Crystal	Symmetry	System	Theory	Remark	Result
di-sec-butylamine adsorbed on bare Cu(111)	-	coverage 0.67 per nm², intact	vdW-DF2	the same calculation in r2SCAN+rVV10 missed its lab check	adsorption energy, negative when adsorption is favourable -0.73 eV
HCHO adsorbed on CH-precovered Ir(111) with 3.9 CH per nm²	-	1.03 nm² cell	rev-vdW-DF2	this method missed its lab check on clean surfaces	surface binding energy of the adsorbate, Eb (negative if bound) -0.85 eV
N/HfN(100) adlayer system with atomic N on the mixed Hf/N termination	-	1.03 nm² cell	r2SCAN+rVV10//rev-vdW-DF2	not checked against measurements; the surface itself rearranges; the program warned about an electronic state	adsorbate formation energy averaged over the layer, 3.9 nm⁻², with the chemical potential set by N2(g) 0.04 eV; adsorbate formation energy averaged over the layer, 10.7 nm⁻², with the chemical potential set by N2(g) 0.28 eV; adsorbate formation energy averaged over the layer, 11.7 nm⁻², with the chemical potential set by N2(g) 0.41 eV
Nb2B3	Cmcm	r2SCAN structure, axes c < a < b	LAK	-	specific Sharvin conductance, (001) plane 0.806 ×10¹⁵ S/m²; specific Sharvin conductance, (100) plane 0.718 ×10¹⁵ S/m²; specific Sharvin conductance, (010) plane 0.555 ×10¹⁵ S/m²; specific Sharvin conductance, (110) plane 0.715 ×10¹⁵ S/m²; specific Sharvin conductance, (101) plane 0.734 ×10¹⁵ S/m²; specific Sharvin conductance, (011) plane 0.803 ×10¹⁵ S/m²
cubic Ru1 Si1	Pm-3m	boron trapped by the ruthenium vacancy	DFT (r2SCAN)	not checked against measurements	log10 of the vacancy concentration per host atom required to trap 50% of the B at 100 °C -10.7; log10 of the vacancy concentration per host atom required to trap 50% of the B at 400 °C -6.5; log10 of the vacancy concentration per host atom required to trap 50% of the B at 800 °C -4.5
aqueous oxidation of the Si-H bond of SiH(SiH3)2-H (a cluster model of silicon) by H2O2 with F⁻	-	3 further explicit waters, etchant at 1 mol/L, its parts already together, multistep oxidation	B3LYP-D4/C-PCM	this method missed its lab check	free energy rise between the two structures that determine the ωB97M-V barrier (25 °C) 125.7 kJ/mol
silicon (100) surface, 2×1 dimer reconstruction, with one hydrogen atom on each dimer atom	-	reaction butanal → C4H8O(H)* (in which the surface's Si-H bond parts, with what it took from the surface in brackets), 1.18 nm² cell, gas at 10 Pa	transition-state theory on rev-vdW-DF2//r2SCAN+rVV10	this method missed its lab check on sticking probabilities; with estimated vibrations	log10 k_fwd (k_fwd in s⁻¹, adsorbed reactant) at 250 °C 0.5
amorphous multicomponent oxide with In, Ga and Zn cations in a mole ratio of 3:1:1	-	O atom (bonded to 3 In and 1 Ga; to 2 In and 1 Ga without the defect; 3.89 Å from the defect) at an O vacancy (charge +2; the missing O was bonded to 2 In and 2 Zn; nearest metals Zn at 2.2 Å, Zn at 2.7 Å, In at 2.9 Å, Ga at 3.1 Å and Ga at 3.1 Å)	DFT (r2SCAN)	not checked against measurements; a learned potential made the glass; without the cell's charged background, about 0.2 eV higher per unit of positive charge; with the core hole its sign may differ	O 1s XPS binding energy shift (initial-state approximation) referenced to the mean of all O sites in the defect-free film 0.04 eV; initial-state contribution to the O 1s binding energy shift, referenced to the same atom with no defect present 0.25 eV
cubic Ga1 P1	F-43m	Te replacing P at the coherent twin interface with (111) twin plane, a rotation twin, charge +1, relative to its site in the bulk on the polar fault's lower-energy side	r2SCAN (VASP)	not checked against measurements; uncertain by about 0.005 eV from the potential step across the fault	site energy at 1.2 Å from the fault center toward the cation face (hexagonal stacking) -0.040 eV; relative defect energy ΔE at a cubic (k) site 2.0 Å from the fault mid-plane towards the anion-polar face -0.011 eV; relative energy of the site with local cubic stacking 4.3 Å from the fault midplane on the cation-face side 0.000 eV; relative defect energy ΔE at a cubic (k) site 5.1 Å from the fault mid-plane towards the anion-polar face -0.002 eV; relative energy of the site with local cubic stacking 7.5 Å from the fault midplane on the cation-face side 0.002 eV
amorphous In-Ga-O with In:Ga = 1:1	-	In atom (neighbours O at 2.09, 2.11, 2.11, 2.19 and 2.34 Å; nearest metal In at 3.05 Å; 2.17 Å from the defect) at an O vacancy (charge +1; the missing O was bonded to 2 In and 1 Ga; nearest metals Ga at 2.0 Å, In at 2.1 Å, In at 2.2 Å, Ga at 3.7 Å and In at 3.7 Å)	DFT (r2SCAN)	a learned potential made the glass; this form is never the stable one in HSE06	s-projected atomic spin population (PAW sphere) 0.018 electrons; spin-up minus spin-down p occupancy of the atom's PAW sphere 0.015 electrons; atomic d spin population ρd within the PAW radius 0.005 electrons
adlayer of EtCp on Si-terminated CoSi2(111)	-	1.12 nm² cell	r2SCAN+rVV10//rev-vdW-DF2	not checked against measurements	E_f per adsorbate at 0.9 nm⁻² (average, referenced to CH4(g) and H2(g)) 6.96 eV; E_f per adsorbate at 1.8 nm⁻² (average, referenced to CH4(g) and H2(g)) 7.08 eV; E_f per adsorbate at 2.7 nm⁻² (average, referenced to CH4(g) and H2(g)) 7.11 eV; E_f per adsorbate at 3.6 nm⁻² (average, referenced to CH4(g) and H2(g)) 7.42 eV
shorted FeCAP made of (001)-oriented Pca21 Hf0.5Zr0.5O2 and W(110) electrodes	-	8 cation planes thick, ordered alloy, bcc W strained to fit the film, abrupt single-domain model, polarization counted from cubic fluorite, with 1/2 O added for each outermost cation at its top interface, polarized away from the top interface, at the interface that the polarization points away from	r2SCAN+rVV10	not checked against measurements	distance between the film's outermost cation plane and the first electrode plane 3.02 Å; electrode rumpling (first atomic layer) 0.22 Å; areal Bader charge density of the nearer half of the electrode 6.63 e/nm²; average net Bader charge of the outermost O in the film -1.23 e; maximum protrusion of film oxygen beyond the film's outermost cations 1.77 Å
dissociation of adsorbed CH3CH(CH3)NH2 into CH3CH(CH3)NH* and H* on Al-terminated θ-CuAl2(001)	-	-	rev-vdW-DF2	this method missed its lab check	activation barrier relative to the adsorbed reactant 0.88 eV; TS energy vs. gas-phase reactant -0.29 eV
amorphous multicomponent oxide with In, Ga and Zn cations in a mole ratio of 3:1:2	-	Zn atom (bonded to 4 O; 3.63 Å from the defect) at an O vacancy holding two H (charge +2; as one H on metal and a hydroxyl; the missing O was bonded to 2 In and 1 Ga; nearest metals In at 2.1 Å, In at 2.4 Å, Ga at 2.4 Å, Ga at 3.2 Å and Zn at 3.5 Å)	HSE06 on r2SCAN geometries	such values missed their lab check; a learned potential made the glass	zinc-67 quadrupolar coupling C_Q 25.0 MHz
gas-phase ion-pair formation e⁻ + NsBu2 → CH3CHNCH(CH3)CH2CH3⁺ + C2H5⁻ + e⁻	-	parent molecule: di-sec-butylaminyl radical	CCSD(T)//ωB97X-D3(BJ)	not checked against measurements	thermodynamic threshold energy at 0 K 9.50 eV
the reaction CH3NH* → CH3* + NH* on Si-terminated NiSi2(111)	-	-	harmonic transition-state theory on RPBE//rev-vdW-DF2	-	log10 of the rate constant of the forward reaction in s⁻¹ at 200 °C -15.1; log10 of the rate constant of the forward reaction in s⁻¹ at 300 °C -10.3; log10 of the rate constant of the forward reaction in s⁻¹ at 400 °C -6.8; base-10 logarithm of the per-site reverse rate constant in s⁻¹ at 300 °C and unit coverages -8.5